Simulation summary

r2SCAN+rVV10 run on a-HfO₂ slab with 6.7 surface OH per nm², reaction O-H* + Hf(NO3)4 → O-Hf(NO3)3* + HNO3 at a full inhibitor layer of (dimethylamino)trimethylsilane (bound by SiMe3(NMe2) + H* → SiC3H9* + C2H7N; 2.5 per nm²), 1.19 nm² surface unit cell (remark: not checked against measurements; from a constrained structure, not a true saddle; one patch of a glass that a learned potential made) finished: saddle-point energy relative to the isolated reactants = 0.20 eV, activation energy Ea referenced to the adsorbed state = 0.87 eV, inhibitor-induced shift in transition-state energy (inhibited minus uninhibited surface, each at its best site) = 1.77 eV
optB88-vdW//r2SCAN+rVV10 run on TiN (100), bare, reaction [C4H3S]* + Mo(CO)6 → [C4H3S]Mo(CO)5* + CO at a full inhibitor layer of thiophene (bound by thiophene → C4H3S* + ½ H2; 3.9 per nm²), 1.78 nm² surface unit cell (remark: not checked against measurements) finished: saddle-point energy relative to the isolated reactants = 0.52 eV
optB88-vdW//r2SCAN+rVV10 run on clean Ru(0001), reaction HfCl4 → HfCl3* + Cl* at a full inhibitor layer of 1-octanethiol (bound by OctSH → C8H17S* + ½ H2; 5.7 per nm²), 1.57 nm² surface unit cell (remark: not checked against measurements; the top may be a constrained point on the way into the layer) finished: saddle-point energy relative to the isolated reactants = 2.90 eV, inhibitor-induced shift in transition-state energy (inhibited minus uninhibited surface, each at its best site) = 5.14 eV
rev-vdW-DF2//r2SCAN+rVV10 run on a-SiO₂ slab with 4.1 surface OH per nm², reaction O-[C3H9Si]* + Mn(iPr-amd)2 → O-Mn(iPr-amd)* + [C3H9Si]iPr-amd (Mn(iPr-amd)2 = bis(N,N'-diisopropylacetamidinato)manganese) at a full inhibitor layer of (dimethylamino)trimethylsilane (bound by SiMe3(NMe2) + H* → SiC3H9* + C2H7N; 2.8 per nm²), 1.45 nm² surface unit cell (remark: not checked against measurements; a higher saddle may lie on the way; an unconfirmed saddle; one patch of a glass that a learned potential made; the slab has a lower form) finished: saddle-point energy relative to the isolated reactants = 2.87 eV, activation energy Ea referenced to the adsorbed state = 3.63 eV
rev-vdW-DF2//r2SCAN+rVV10 run on clean W(110), reaction [C4H9S]* + Ru(EtCp)2 → EtCp* + [C4H9S]Ru(EtCp) (Ru(EtCp)2 = bis(ethylcyclopentadienyl)ruthenium) at a full inhibitor layer of butanethiol (bound by BuSH → C4H9S* + ½ H2; 6.1 per nm²), 1.48 nm² surface unit cell (remark: not checked against measurements; an inhibitor lifts off the surface, over an unknown barrier; from a constrained structure, not a true saddle; its electronic state is in doubt) finished: saddle-point energy relative to the isolated reactants = 8.00 eV, activation energy Ea referenced to the adsorbed state = 8.40 eV
optB88-vdW//r2SCAN+rVV10 run on clean Mo(110), reaction MoO2Cl2 → MoO2Cl2* (between the inhibitors) at a full inhibitor layer of 1-octanethiol (bound by OctSH → C8H17S* + ½ H2; 5.9 per nm²), less one molecule per cell,, 1.54 nm² surface unit cell (remark: not checked against measurements; the reference layer relaxed to a lower form; the top may be a constrained point on the way into the layer) finished: saddle-point energy relative to the isolated reactants = -0.36 eV, activation energy Ea referenced to the adsorbed state = 0.41 eV
r2SCAN+rVV10 run on clean Cu(111), reaction Al(iBu)3 → C12H26Al* + H* (by C-H scission; Al(iBu)3 = triisobutylaluminium) at a full inhibitor layer of aniline (bound by aniline → C6H6N* + ½ H2; 5.4 per nm²), less one molecule per cell,, 1.48 nm² surface unit cell (remark: not checked against measurements) finished: saddle-point energy relative to the isolated reactants = 0.94 eV, activation energy Ea referenced to the adsorbed state = 1.60 eV, inhibitor-induced shift in transition-state energy (inhibited minus uninhibited surface, each at its best site) = 1.87 eV, reaction energy from the separated reactants to the adsorbed products = 0.39 eV